crystal & symmetry & functional & remark & energy of mixing from KCdCl2Br and RbCdCl2Br in the P4/mmm structure [meV/atom] \\
\hline
tetragonal RbKCd2Cl4Br2 & I4/mmm & HSE06 & doubtful: the cell and its end members may not have kept one structure & 0.147 \\